Computed values

formula & symmetry & theory & result \\
\hline
tetragonal Na2K2PBr & P4mm & LDA & lowest optical phonon frequency at Γ (imaginary shown as negative) 63.54 cm⁻¹ \\
SrCa & Pm-3m & PET-OMat-S (machine-learned potential) & G_Hill 5.67 GPa; isotropic Young's modulus in the Voigt–Reuss–Hill (VRH) scheme 14.78 GPa; energy relative to the Pmma phase 6.35 meV per atom; ν_H 0.303 \\